DFT results

| formula | system | theory | remark | one-third of the trace of the ¹⁷O hyperfine tensor [MHz] | ¹⁷O HFC tensor principal value of least magnitude [MHz] | ¹⁷O hyperfine tensor eigenvalue of second-largest magnitude [MHz] | ¹⁷O HFC tensor principal value of greatest magnitude [MHz] |
|---|---|---|---|---|---|---|---|
| a-InGaZnO4 (cooling rate 270 K/ps) | O atom (neighbours Ga at 1.78 Å (which has 4 O), Zn at 1.93 Å (4 O), In at 2.21 Å (5 O); 4.03 Å from the defect) at an O vacancy holding one H (charge 0; as H on metal; the missing O was bonded to 1 In, 1 Ga and 2 Zn; nearest metals Ga at 1.8 Å, Zn at 2.1 Å, In at 2.4 Å, Zn at 2.6 Å and Ga at 2.6 Å) | LAK on r²SCAN geometries | not checked against measurements; a learned potential made the glass; this form is never the stable one in HSE06 | -27.4 | -17.0 | -17.4 | -48.0 |
| Ga2O3 with an amorphous structure | O atom (neighbours Ga at 1.90 Å (which has 4 O), Ga at 1.91 Å (4 O), Ga at 2.00 Å (5 O); 2.62 Å from the defect) at an O vacancy (charge +1; the missing O was bonded to 3 Ga; nearest metals Ga at 1.8 Å, Ga at 1.8 Å, Ga at 1.9 Å, Ga at 3.4 Å and Ga at 3.5 Å) | HSE06 on r²SCAN geometries | not checked against measurements; a learned potential made the glass; this form is never the stable one in HSE06 | -72.0 | -59.0 | -59.0 | -99.0 |
| a-InGaZnO (In:Ga:Zn = 2:1:1) | O atom (neighbours Zn at 1.95 Å (which has 4 O), In at 2.27 Å (4 O), In at 2.30 Å (6 O), In at 2.35 Å (6 O); 3.31 Å from the defect) at an O vacancy (charge +1; the missing O was bonded to 2 In and 1 Ga; nearest metals In at 2.0 Å, In at 2.1 Å, Ga at 2.8 Å, Zn at 3.7 Å and Ga at 3.8 Å) | r2SCAN meta-GGA | not checked against measurements; a learned potential made the glass; this form is never the stable one in HSE06 | -40.1 | -29.9 | -30.1 | -60.2 |
| a-InGaZnO (In:Ga:Zn = 2:1:2) | O atom (neighbours Ga at 1.84 Å (which has 4 O), In at 2.07 Å (4 O), In at 2.26 Å (7 O); 2.46 Å from the defect) at an O vacancy (charge +1; the missing O was bonded to 1 In, 1 Ga and 1 Zn; nearest metals Zn at 1.8 Å, In at 1.9 Å, Ga at 2.4 Å, Zn at 3.0 Å and In at 3.3 Å) | r2SCAN meta-GGA | not checked against measurements; a learned potential made the glass; this form is never the stable one in HSE06 | -50.4 | -38.5 | -38.8 | -73.8 |
| amorphous Ga-Zn oxide (Ga:Zn = 1:1) | O atom (neighbours Ga at 1.82 Å (which has 4 O), Ga at 1.83 Å (3 O), Zn at 2.19 Å (4 O); 1.87 Å from the defect) at an O vacancy holding one H (charge 0; as H on metal; the missing O was bonded to 1 Ga and 2 Zn; nearest metals Zn at 1.5 Å, Zn at 2.1 Å, Ga at 2.7 Å, Ga at 3.0 Å and Ga at 3.4 Å) | LAK on r²SCAN geometries | not checked against measurements; a learned potential made the glass; this form is never the stable one in HSE06 | -42.7 | -30.3 | -30.4 | -67.4 |
| a-InGaZnO (In:Ga:Zn = 2:1:3) | O atom (neighbours Ga at 1.86 Å (which has 4 O), In at 2.16 Å (5 O), In at 2.23 Å (6 O), In at 2.33 Å (6 O); 2.77 Å from the defect) at an O vacancy (charge +1; the missing O was bonded to 2 In, 1 Ga and 1 Zn; nearest metals Ga at 1.8 Å, In at 2.3 Å, In at 2.4 Å, Zn at 2.5 Å and Ga at 3.2 Å) | HSE06 on r²SCAN geometries | not checked against measurements; a learned potential made the glass; it may ionize in a larger cell; this form is never the stable one in HSE06 | -61.2 | -53.6 | -53.8 | -76.1 |
| amorphous In-Ga oxide (In:Ga = 1:1) | O atom (neighbours Ga at 1.85 Å (which has 4 O), Ga at 1.89 Å (4 O), In at 2.06 Å (4 O); 2.78 Å from the defect) at an O vacancy (charge +1; the missing O was bonded to 2 In and 1 Ga; nearest metals Ga at 2.0 Å, In at 2.1 Å, In at 2.2 Å, Ga at 3.7 Å and In at 3.7 Å) | r2SCAN meta-GGA | not checked against measurements; a learned potential made the glass; this form is never the stable one in HSE06 | -57.0 | -49.3 | -49.6 | -72.2 |
| amorphous indium zinc oxide with an atomic In:Zn ratio of 1:5 | O atom (neighbours Zn at 1.99 Å (which has 3 O), Zn at 2.12 Å (5 O), Zn at 2.15 Å (4 O), Zn at 2.21 Å (4 O), In at 2.25 Å (6 O); 2.54 Å from the defect) at an O vacancy (charge +1; the missing O was bonded to 4 Zn; nearest metals Zn at 1.8 Å, Zn at 1.9 Å, Zn at 2.0 Å, Zn at 2.5 Å and Zn at 3.2 Å) | r2SCAN meta-GGA | not checked against measurements; a learned potential made the glass; this form is never the stable one in HSE06 | -23.7 | -16.6 | -16.8 | -37.7 |
| amorphous gallium zinc oxide with an atomic Ga:Zn ratio of 1:5 | O atom (neighbours Zn at 1.89 Å (which has 2 O), Zn at 1.97 Å (4 O), Zn at 2.00 Å (4 O), Zn at 2.12 Å (4 O); 3.31 Å from the defect) at an O vacancy (charge +1; the missing O was bonded to 4 Zn; nearest metals Zn at 1.7 Å, Zn at 1.9 Å, Zn at 2.1 Å, Zn at 2.5 Å and Zn at 3.4 Å) | LAK on r²SCAN geometries | not checked against measurements; a learned potential made the glass; this form is never the stable one in HSE06 | -38.8 | -24.8 | -24.9 | -66.6 |
| a-InGaZnO (In:Ga:Zn = 1:1:2) | O atom (neighbours Zn at 1.96 Å (which has 4 O), Zn at 1.97 Å (4 O), Zn at 2.00 Å (5 O), Zn at 2.03 Å (5 O); 2.54 Å from the defect) at interstitial H (charge 0; as H on metal; nearest metals Zn at 1.8 Å, Zn at 2.4 Å, Zn at 2.4 Å, Zn at 2.7 Å and Zn at 3.1 Å) | r2SCAN meta-GGA | a learned potential made the glass; this form is never the stable one in HSE06 | -30.3 | -16.5 | -16.8 | -57.7 |
| a-InGaZnO (In:Ga:Zn = 1:2:1) | O atom (neighbours In at 2.12 Å (which has 5 O), In at 2.14 Å (5 O), Zn at 2.14 Å (5 O), In at 2.23 Å (6 O); 3.18 Å from the defect) at an O vacancy (charge +1; the missing O was bonded to 1 In, 2 Ga and 1 Zn; nearest metals Ga at 1.8 Å, In at 1.9 Å, Ga at 2.5 Å, Zn at 2.6 Å and Ga at 3.8 Å) | LAK on r²SCAN geometries | not checked against measurements; a learned potential made the glass; this form is never the stable one in HSE06 | -28.7 | -19.2 | -19.4 | -47.4 |
| amorphous indium gallium oxide with an atomic In:Ga ratio of 1:2 | O atom (neighbours Ga at 2.03 Å (which has 5 O), Ga at 2.07 Å (4 O), In at 2.13 Å (5 O), In at 2.24 Å (4 O); 2.48 Å from the defect) at an O vacancy holding one H (charge 0; as H on metal; the missing O was bonded to 3 In and 1 Ga; nearest metals Ga at 1.8 Å, In at 2.2 Å, In at 2.4 Å, In at 2.8 Å and Ga at 3.0 Å) | r2SCAN meta-GGA | not checked against measurements; a learned potential made the glass; this form is never the stable one in HSE06 | -51.4 | -42.2 | -42.4 | -69.6 |
| a-InGaZnO (In:Ga:Zn = 1:3:6) | O atom (neighbours Ga at 1.82 Å (which has 4 O), Zn at 1.92 Å (2 O), In at 2.07 Å (5 O); 3.2 Å from the defect) at an O vacancy (charge +1; the missing O was bonded to 1 Ga and 3 Zn; nearest metals Zn at 1.7 Å, Zn at 1.7 Å, Zn at 2.5 Å, Ga at 2.8 Å and Zn at 3.1 Å) | HSE06 on r²SCAN geometries | not checked against measurements; a learned potential made the glass; this form is never the stable one in HSE06 | -50.2 | -42.6 | -43.0 | -65.0 |
| amorphous In-Ga-Zn oxide (In:Ga:Zn = 1:1:4) | O atom (neighbours Ga at 1.83 Å (which has 3 O), Ga at 1.88 Å (4 O), Zn at 2.09 Å (4 O); 2.86 Å from the defect) at an O vacancy (charge +1; the missing O was bonded to 1 Ga and 2 Zn; nearest metals Ga at 1.7 Å, Zn at 1.9 Å, Zn at 2.8 Å, Ga at 3.3 Å and Zn at 3.4 Å) | r2SCAN meta-GGA | not checked against measurements; a learned potential made the glass; this form is never the stable one in HSE06 | -36.7 | -19.3 | -19.9 | -70.8 |
| a-InGaZnO (In:Ga:Zn = 10:1:1) | O atom (neighbours Ga at 1.81 Å (which has 3 O), In at 2.11 Å (6 O), In at 2.15 Å (6 O); 3.21 Å from the defect) at an O vacancy (charge +1; the missing O was bonded to 2 In and 1 Ga; nearest metals Ga at 2.0 Å, In at 2.3 Å, In at 2.7 Å, Zn at 3.6 Å and Ga at 3.8 Å) | LAK on r²SCAN geometries | not checked against measurements; a learned potential made the glass; this form is never the stable one in HSE06 | -57.6 | -44.9 | -45.4 | -82.4 |
| a-InGaZnO (In:Ga:Zn = 1:3:2) | O atom (neighbours Ga at 1.81 Å (which has 3 O), In at 2.07 Å (5 O), In at 2.17 Å (6 O); 2.75 Å from the defect) at an O vacancy (charge +1; the missing O was bonded to 2 Ga and 1 Zn; nearest metals Ga at 1.7 Å, Ga at 1.8 Å, Zn at 2.0 Å, Ga at 2.7 Å and Zn at 3.4 Å) | HSE06 on r²SCAN geometries | not checked against measurements; a learned potential made the glass; this form is never the stable one in HSE06 | -29.4 | -20.8 | -21.4 | -45.9 |
| amorphous gallium zinc oxide with an atomic Ga:Zn ratio of 5:1 | O atom (neighbours Ga at 1.89 Å (which has 4 O), Ga at 1.89 Å (4 O), Ga at 1.90 Å (4 O); 2.45 Å from the defect) at an O vacancy (charge +1; the missing O was bonded to 3 Ga; nearest metals Ga at 1.8 Å, Ga at 2.0 Å, Ga at 2.3 Å, Ga at 3.2 Å and Ga at 3.7 Å) | r2SCAN meta-GGA | not checked against measurements; a learned potential made the glass; this form is never the stable one in HSE06 | -81.0 | -71.0 | -72.0 | -101 |
| amorphous indium zinc oxide with an atomic In:Zn ratio of 1:2 | O atom (neighbours Zn at 2.02 Å (which has 4 O), In at 2.09 Å (6 O), In at 2.11 Å (4 O), Zn at 2.15 Å (5 O); 2.71 Å from the defect) at an O vacancy (charge +1; the missing O was bonded to 4 In; nearest metals In at 1.9 Å, In at 2.1 Å, In at 2.5 Å, Zn at 2.9 Å and In at 2.9 Å) | LAK on r²SCAN geometries | not checked against measurements; a learned potential made the glass; it may ionize in a larger cell; this form is never the stable one in HSE06 | -60.8 | -50.7 | -51.0 | -80.7 |
| amorphous In-Zn oxide (In:Zn = 1:1) | O atom (neighbours In at 2.12 Å (which has 5 O), In at 2.24 Å (6 O), In at 2.26 Å (5 O), In at 2.30 Å (6 O); 6.18 Å from the defect) at an O vacancy holding one H (charge 0; as H on metal; the missing O was bonded to 2 In and 2 Zn; nearest metals In at 2.0 Å, Zn at 2.1 Å, In at 2.2 Å, Zn at 2.3 Å and Zn at 3.0 Å) | LAK on r²SCAN geometries | not checked against measurements; a learned potential made the glass; it may ionize in a larger cell; this form is never the stable one in HSE06 | -55.7 | -44.6 | -44.7 | -77.9 |
| amorphous In-Ga-Zn oxide (In:Ga:Zn = 5:1:3) | O atom (neighbours In at 2.12 Å (which has 5 O), In at 2.13 Å (5 O), In at 2.28 Å (5 O), In at 2.45 Å (5 O); 2.85 Å from the defect) at an O vacancy (charge +1; the missing O was bonded to 2 In, 1 Ga and 1 Zn; nearest metals In at 2.1 Å, Zn at 2.3 Å, In at 2.6 Å, In at 3.2 Å and Ga at 3.2 Å) | r2SCAN meta-GGA | not checked against measurements; a learned potential made the glass; it may ionize in a larger cell; this form is never the stable one in HSE06 | -61.3 | -55.1 | -55.2 | -73.6 |
| amorphous indium gallium oxide with an atomic In:Ga ratio of 3:1 | O atom (neighbours Ga at 1.81 Å (which has 3 O), Ga at 1.90 Å (5 O), In at 2.28 Å (6 O); 2.92 Å from the defect) at an O vacancy (charge +1; the missing O was bonded to 2 In and 1 Ga; nearest metals Ga at 2.0 Å, In at 2.3 Å, In at 2.4 Å, Ga at 2.9 Å and In at 3.5 Å) | HSE06 on r²SCAN geometries | not checked against measurements; a learned potential made the glass; it may ionize in a larger cell; this form is never the stable one in HSE06 | -41.8 | -35.6 | -35.9 | -53.9 |
| amorphous In-Ga oxide (In:Ga = 1:5) | O atom (neighbours Ga at 1.87 Å (which has 3 O), Ga at 1.92 Å (4 O), In at 2.19 Å (5 O); 2.37 Å from the defect) at an O vacancy (charge +1; the missing O was bonded to 1 In and 3 Ga; nearest metals Ga at 1.9 Å, Ga at 2.2 Å, Ga at 2.3 Å, In at 2.5 Å and Ga at 3.4 Å) | r2SCAN meta-GGA | not checked against measurements; a learned potential made the glass; this form is never the stable one in HSE06 | -80.0 | -71.0 | -71.0 | -98.0 |